Calculated properties

amorphous InGaZnO4, In atom (bonded to 6 O; 3.41 Å from the defect) at an O vacancy holding one H (charge +1; as H on metal; the missing O was bonded to 1 In and 3 Ga; nearest metals Ga at 2.0 Å, Ga at 2.3 Å, Ga at 2.4 Å, In at 2.5 Å and Ga at 3.7 Å) by r2SCAN meta-GGA (remark: not checked against measurements; a learned potential made the glass; without the cell's charged background, about 0.2 eV higher per unit of positive charge; with the core hole its sign may differ) => initial-state contribution to the In 1s binding energy shift from the average over In atoms in the defect-free film -0.21 eV, initial-state ΔBE(In 1s) vs. the same atom without the defect 0.08 eV